Calculated properties

When Al2MoTi3C2 (space group P3m1) is calculated with OFR2, the N(E) within ~0.2 eV of E_F is 0.351 states/eV per atom. We ran r²SCAN on HfLa4 (space group R-3m) (at 2 gigapascals) and found that its N(E) within ~0.2 eV of E_F is 1.321 states/eV per atom. When WAl2Ba3O9 (space group P-3m1) is calculated with PET-OMat-S+D3(BJ) (machine-learned potential), the lowest q = 0 optical phonon frequency ν_opt (minus sign if imaginary) is 98.66 cm-1. We ran r²SCAN+D3(BJ)-ATM on VSe2 (space group R3m) and found that its atomic volume is 20.5 A^3/atom. When weberite-type La3TaO7 (space group Cmcm) is calculated with r²SCAN (remark: without LO-TO splitting), the maximum zone-center phonon frequency (no LO-TO splitting) is 843 cm-1. When GaAuSe2 (space group P42/m) is calculated with DD-PBE0, the calculated E_g (direct) is 3.898 eV. We ran PET-OMat-S (machine-learned potential) on Al5Ag3 (space group P-6m2) and found that its c44 is 9.22 GPa, its VRH Poisson's ratio is 0.389, its polycrystalline P-wave velocity is 4.388 km/s, its polycrystalline transverse sound velocity is 1.869 km/s and its Debye temperature derived from elastic moduli is 245.5 K. When CaGeIn4Se8 (space group R3m) is calculated with HSE, the calculated VBM–CBM gap is 0.00 eV. We ran WC on Zn2SnS4 (space group I-4) and found that its hole effective mass (harmonic mean over directions) is 0.380 mₑ. We ran r²SCAN on ScAg2Ge (space group P4/mmm) and found that its formation enthalpy is -0.28 eV per atom. We ran LDA on SnLa2N (space group R-3m) and found that its N(E) within ~0.2 eV of E_F is 0.453 states/eV per atom and its average electron speed at the Fermi level is 4.444 10⁵ m/s. We ran r²SCAN+rVV10 on Zr4AuCu (space group Cmmm) and found that its formation enthalpy is -0.29 eV per atom. We ran MS-B86bl on SrVO2 (space group R-3m) (remark: not the ground state; doubtful: it includes the strain energy of another functional's geometry) and found that its formation enthalpy is -2.12 eV per atom. We ran r²SCAN on YLaO4 (space group P1) and found that its atomic volume is 14.2 A^3/atom. When GaZnTi (space group P-6m2) is calculated with r²SCAN, the electron-phonon resistivity at 300 K is 32.6 μΩ cm. We ran AM05 on V4C2AsSe (space group P-6m2) (using the Ti4C2AsSe cell parameters) and found that its N(E) within ~0.2 eV of E_F is 0.838 states/eV per atom.